DFT results

We ran r2SCAN+rVV10 on the reaction Ga-O + NH3 → Ga-NH2 + H-O of one molecule with one Ga-O bond in amorphous InGaZnO4 (at one 1.85 Å bond picked for a low product, with the attacked Ga bonded to 5 O, and the leaving O to 1 Ga and 2 In at angles of 97° and 150° to the bond, with the molecule beside it, before it reacts) (remark: a learned potential made the glass; other bonds change too) and found that its distance from the attacked Ga to the leaving O is 1.85 Å, its distance from the attacked Ga to the molecule's N is 3.09 Å, its distance from the molecule's N to the transferred H is 1.02 Å and its distance from the leaving O to the transferred H is 4.80 Å.